Within HSE06 hybrid DFT, Si on As's site next to interstitial H in cubic BAs [F-43m] (in its lowest form at each charge) (remark: the pair may not be bound; a charge isn't stable at this strain; not checked against measurements) is found to have a transition level above the valence band top at a hydrostatic volume change of -1.5% (0/-2) of 1.816 eV, a transition level above the valence band top at -2% biaxial strain in the (001) plane in the most favourable orientation (0/-2) of 1.716 eV, a transition level above the valence band top at -1% strain under uniaxial stress along [110] in the most favourable orientation (0/-2) of 1.743 eV and a transition level above the valence band top at +1% strain under uniaxial stress along [110] in the most favourable orientation (0/-2) of 1.766 eV. Within PBEsol on r²SCAN geometries, Cd hopping between interstitial positions in Si2 W1 [I4/mmm] (remark: not checked against measurements; may not be converged with the cell's size; a lower, disordered structure isn't counted) is found to have a solution energy at the highest saddle (against bulk Cd) of 9.16 eV. Within DFT-LDA, t-phase (P42/nmc) HfO2 with an uncompensated O-vacancy concentration of 3.12% of O sites (epitaxially constrained to the polar phase's 0% biaxially strained (111) plane, in its own most stable orientation, Hf32O62 cell) (remark: the same calculation in r2SCAN+rVV10 missed its lab check) is found to have an energy relative to the polar Pca21 film of 62.8 meV per formula unit. Within RPBE on r²SCAN geometries, the recoil ejection of Mo from the surface of (110)-oriented molybdenum with 3.6 × 10¹⁴ fluorine atoms/cm² added to its bare surface (outward normal recoil of Mo (10 Mo-Mo, 1 Mo-F surface bonds, depth 1.43 Å below the top atom), cell area 0.84 nm², 0 K) (remark: the same calculation in r2SCAN missed its lab check on differences between elements' cohesive energies) is found to have a frozen-atom removal energy (to take neutral Mo far away with every atom frozen) of 6.81 eV. Within HSE06 hybrid DFT, H_i near the SiO2/Al0.25Ga0.75N interfaces (polar faces of Al0.25Ga0.75N) (1.5 Å into the amorphous SiO2 from interface 1, the metal face, (0001), of Al0.25Ga0.75N against SiO2, bonded to 1 O at charge +1, bonded to 1 Ga at charge -1, Fermi level at the VBM of Al0.25Ga0.75N, against H2 molecules) (remark: one site in one model; the H stays a proton, with its electrons on the stack's own atoms; not checked against measurements) is found to have a formation energy (charge 0) of 0.97 eV. N on O's site next to interstitial Li in monoclinic HfO2 [P21/c] (charge +1, spin 1/2, on the O site with 3 Hf at a mean 2.08 Å, about C1 symmetry, nucleus: Hf with 6 O at 2.03 to 2.25 Å and 1 N at 2.22 Å, 2.22 Å from the atom with the most spin) was studied in DD-PBE0 on HSE06 geometries (remark: this charge is never the stable one), where its net spin on the atom (in its Voronoi cell) equals -0.003 electrons. Within ωB97X-D3(BJ), the gas-phase ligand exchange Sn(CH3)4 + Si(CH3)3(N(CH3)2) → Sn(N(CH3)2)(CH3)3 + Si(CH3)4 is found to have an activation entropy at 298 K and 1 bar (from separated reactants, singlet path) of -234.9 J/(mol K) and a zero-point contribution to the activation enthalpy (from separated reactants, singlet path) of 14.5 kJ/mol. A surface Al atom (bonded to 3 N, and to N of the adsorbate; 1.6 Å below the adsorbate-free surface's top heavy atom; one of 2 alike) beside intact adsorbed Hf(NMe2)4 on F/AlN(0001) at θ = 0.75 F per surface Al (adsorbate coverage of 1.00 per nm²) was studied in r²SCAN on r²SCAN+rVV10 geometries (remark: the slab has an unscreened polarization field; partly dissociated, with a bond stretched by over 18%; a bond of the surface opens), where its Bader charge of Al (ground state) equals 2.40 e and its Bader charge of Al (with the core hole, counting its charge) equals 2.60 e. An In atom (neighbours O at 2.10, 2.10, 2.22, 2.34 and 2.43 Å; H at 1.82 Å; nearest metal In at 3.23 Å; 1.82 Å from the defect) at interstitial H (charge -1; as H on metal; nearest metals In at 1.8 Å, In at 1.9 Å, Ga at 2.8 Å, In at 3.1 Å and In at 3.4 Å) in amorphous In-Ga-O with In:Ga = 3:1 was studied in r2SCAN meta-GGA (remark: such values missed their lab check, which had only other elements; a learned potential made the glass; usually not the lowest form at this charge), where its quadrupole coupling C_Q of ¹¹⁵In equals -282 MHz and its field-gradient asymmetry η equals 0.83. The reaction O-SiHCl2* + NH3 → O-SiCl2(NH2)* + H2 (co-reactant's ligand exchange; following O-H* + SiHCl3 → O-SiHCl2* + HCl; the grafted Si is bonded to one O of the surface) on α-cristobalite SiO2(101) with a single-silanol density of 4.9 nm⁻² (computational cell spanning 1.63 nm^2) was studied in transition-state theory on r²SCAN+rVV10 (remark: this method missed its lab check on barriers), where its log10 of the rate of crossing the barrier in s⁻¹ (from the gas at 1 Torr, per free site, 100 °C) equals -7.8, its log10 of the rate of crossing the barrier in s⁻¹ (from the gas at 1 Torr, per free site, 200 °C) equals -6.0, its log10 of the rate of crossing the barrier in s⁻¹ (from the gas at 1 Torr, per free site, 300 °C) equals -4.8, its log10 of the rate of crossing the barrier in s⁻¹ (from the gas at 1 Torr, per free site, 400 °C) equals -3.9, its log10 of the rate constant of crossing the barrier in s⁻¹ (from the adsorbed state, 100 °C) equals -5.2 and its log10 of the rate constant of crossing the barrier in s⁻¹ (from the adsorbed state, 200 °C) equals -1.6. Interstitial O in rocksalt MgO (charge 0, D3d symmetry, local vibrational mode: the only one, mainly a stretch of O-O) was studied in r2SCAN meta-GGA, where its share of the mode's kinetic energy (on an O 1.42 Å from the defect's O) equals 0.50, its share of the mode's kinetic energy (on the defect's O) equals 0.49 and its angle of the motion from a ⟨111⟩ direction (for the defect's O) equals 0 degrees. the gas-phase ion-pair formation e⁻ + Nb(NMe2)2 → Nb(NMe2)⁻ + NMe2⁺ (rearranged) + e⁻ was studied in B2GP-PLYP-D3(BJ)//ωB97X-D3(BJ) (remark: not checked against measurements; spin-contaminated), where its thermochemical threshold energy at 0 K equals 8.96 eV.